Calculated properties

gaseous IrI4, name: iridium tetraiodide
functional: ωB97X-D3(BJ)
shortest Ir-I distance (center to ligand): 2.478 Å
longest Ir-I distance (center to ligand): 2.508 Å
smallest I-Ir-I angle: 100 degrees
largest I-Ir-I angle: 143 degrees